1. AlP (space group F-43m) doped with Ge to 1.5×10²¹ cm⁻³ (6.25% substitution of Al), periodic charge-neutral doping, pristine r2SCAN lattice constants, SOC not included: LAK on r2SCAN geometries (remark: not checked against measurements; its carriers are neither clearly free nor bound) share of the conduction band edge on Ge 6.6 %, spin splitting of the conduction band edge (minority minus majority) 0.044 eV